Simulation summary

Mg on C's site next to Si on C's site in C in Fd-3m (charge +1, spin 1/2, about Cs symmetry, nucleus: C with 4 C at 1.52 to 1.55 Å, 2.34 Å from the atom with the most spin, mean of 2 alike) was studied in PBEsol on HSE06 geometries (remark: probably depends on the cell's size), where its isotropic HFCC for ¹³C equals 8.10 MHz, its ¹³C anisotropic hyperfine parameter b (A∥ = a + 2b) equals 3.79 MHz and its atomic spin population (Voronoi partitioning) equals 0.026 electrons.